Computed values

Mo₂VTi₂ (R3̄m) was studied in r²SCAN, where its K_0 equals 170 GPa.
Within r²SCAN, Ni₁₂Fe₃W (P4/mmm) is found to have a K_0 of 225 GPa.
TaScC₂ (R3̄m) was studied in r²SCAN, where its K_0 equals 244 GPa.
Within r2SCAN+rVV10, SrAl2Te2Se2 (Cccm) is found to have a K_0 of 31 GPa.
Zr₈ZnPb₇O₂₄ (P1) was studied in PBEsol, where its K_0 equals 94 GPa.
ZrAg₂Cs₂Te₄ (C222) was studied in r2SCAN+rVV10, where its K_0 equals 23 GPa.
Cr₃TiGe₂C₂ (P3m1) was studied in r²SCAN, where its K_0 equals 104 GPa.
Within r2SCAN+D4, LiC₅O₄NH₈ (P1) is found to have a K_0 of 34 GPa.
rock-salt RbI (Fm-3m) was studied in r²SCAN, where its K_0 equals 11 GPa. In experiments on it, the bulk modulus is 11 GPa (B1 (NaCl-type)).
Within r²SCAN, Ga₂Mg₄Y (Cmmm) is found to have a K_0 of 54 GPa.
Within r2SCAN+U, CaThV2O8 (I-4m2) is found to have a K_0 of 122 GPa.
GaCe₃C (Pm3̄m) was studied in r²SCAN, where its K_0 equals 61 GPa.
RhCeSb (Pnma) was studied in r²SCAN, where its K_0 equals 99 GPa.
Al₃Nb₅C (P6₃/mcm) was studied in r²SCAN, where its K_0 equals 176 GPa.
Within r²SCAN, PtNb₈Ta₇C₁₆ (P1̄) is found to have a K_0 of 308 GPa.
Within LDA, MoTaN (P4/nmm) is found to have a K_0 of 345 GPa.
Within r2SCAN+U, V₁₅AlCa₁₆O₄₈ (P1̄) is found to have a K_0 of 189 GPa.
Within r2SCAN+rVV10, Ni₄Mn (Cmmm) is found to have a K_0 of 203 GPa.
Au₃La (P6₃/mmc) was studied in r²SCAN, where its K_0 equals 85 GPa.
Within r²SCAN, ordered Hf₀.₁₂₅Zr₀.₈₇₅ (P6̄m2) is found to have a K_0 of 97 GPa.
ordered TiGe₀.₂₅Si₁.₇₅ (I2₁2₁2₁) was studied in r²SCAN, where its K_0 equals 146 GPa.
Within r²SCAN, GaHf₂C (P6₃/mmc) is found to have a K_0 of 150 GPa.
Mo₂WO₆ (P4₂/mnm) was studied in r2SCAN+U+rVV10, where its K_0 equals 225 GPa.
cubic Na3SbSe4 (I-43m) was studied in r²SCAN, where its K_0 equals 22 GPa.
LaCa₄Te₅ (R3̄m) was studied in r2SCAN+rVV10, where its K_0 equals 45 GPa.
AlGd₃ (Pm3̄m) was studied in r²SCAN, where its K_0 equals 48 GPa.
HgPdEr₄ (F4̄3m) was studied in r2SCAN+rVV10, where its K_0 equals 72 GPa.
durangite (NaAlAsO₄F) was studied in r2SCAN+rVV10, where its K_0 equals 109 GPa.
Within r²SCAN, Cr₃Ti₂Si (P6₃/mmc) is found to have a K_0 of 200 GPa.
MnHgTeO₆ (P312) was studied in r2SCAN+U, where its K_0 equals 129 GPa.
Within r²SCAN, CdGd₃O (Pm3̄m) is found to have a K_0 of 78 GPa.
Within r2SCAN+rVV10, CoCaOTe (P6₃mc) is found to have a K_0 of 59 GPa.